Simulation summary

[Cd(SO₄)₂(H₂O)₄]²⁻(aq), octahedral, singlet, ligand bound by 2 sulfuryl O; ligand, in any protonation state: sulfate by B3LYP-D4/C-PCM with no outer waters → bond length Cd–O(sulfuryl) 2.291 angstrom, distance from Cd to the nearest coordinated water oxygen 2.357 angstrom, greatest cadmium–oxygen bond length to an aqua ligand 2.362 angstrom